{"formula": "β-gallium sesquioxide", "case": "C-for-O substitution (C_O), charge -2, at a 4-fold site of O, Cs symmetry", "xc": "HSE06 at r2SCAN's lattice", "mean distance from C to 2 Ga neighbours (for the defect's C) [Å]": 1.892}